Computed values

Formula, Symmetry, Theory, Remark, Calculated band gap [eV], observed
Bi2Se3, R-3m, DFT (LDA), without spin-orbit coupling, 0.00, band gap = 0.28 eV (tetradymite type)
trigonal AlAsO₄, P3₁21, r²SCAN0, -, 7.68, -
monoclinic BiWSbO₆, C2, HSEsol, -, 2.80, -
corundum-type In2O3, R-3c, an optimally tuned hybrid with spin-orbit coupling, -, 3.17, optical gap = 3.7 eV (corundum (α))